* SbRh3 [Pm-3m, No. 221], (001) in-plane biaxial strain of +2.4%: WC+SOC electronic density of states near the Fermi level (within about 0.2 eV) 0.642 states/eV per atom, Fermi velocity averaged over the Fermi surface 3.071 10⁵ m/s
* ordered Cs0.5K0.5NaTe [P4mm, No. 99], (110) in-plane biaxial strain of -1.2%: GGA-PBEsol E_strained − E_unstrained 1.143 meV atom⁻¹, mean in-plane stress σ∥ (positive = tensile) -0.423 GPa
* BaNiSi [P4/nmm, No. 129]: r²SCAN atomic volume 27.2 Å³/atom
* 1T-MnSe2, (0001) in-plane biaxial strain of +0.75%: rVV10 electronic density of states near the Fermi level (within about 0.2 eV) 0.525 states/eV per atom, Fermi velocity averaged over the Fermi surface 2.713 10⁵ m/s, spin polarization around the Fermi energy -18.95 %, maximum site-projected spin moment 3.023 μ_B, E_strained − E_unstrained 0.533 meV atom⁻¹, mean in-plane stress σ∥ (positive = tensile) 0.564 GPa [observed: unstrained MnSe2 (pyrite, Pa-3): ordered moment 5 μB (for Mn)]
* Sc2Si2Se7 [C2/m, No. 12]: r2SCAN+rVV10 E_f -0.94 eV per atom
* ordered Sr0.5Ca0.5Cl [R-3m, No. 166]: rSCAN (remark: doubtful: it includes the strain energy of another functional's geometry) E_f -1.92 eV per atom
* Rb2NaRhI4Br2 [C2/m, No. 12]: HSE theoretical band-gap energy 2.26 eV
* Sn5Ge2Si3 [Imm2], -1.6% biaxial strain in the (100) plane: HSE atomic volume 27.0 Å³/atom